First-principles data

## C15H16N2S in P-1
r²SCAN+rVV10 shifted to the HSE06 gap results
principal refractive index at 589 nm (38° from b): 1.65
589 nm refractive index along an indicatrix axis inclined at 24° to a: 1.93
n at 589 nm along the indicatrix axis 20° from the crystallographic c axis: 2.00

## NaNd<sub>2</sub>OsO<sub>6</sub> in P2<sub>1</sub>/c
r²SCAN shifted to the HSE06 gap results
n at 589 nm along the indicatrix axis 6° from the crystallographic c axis: 2.19
refractive index at 589 nm nearly parallel to a*: 2.23
b-axis refractive index at 589 nm: 2.24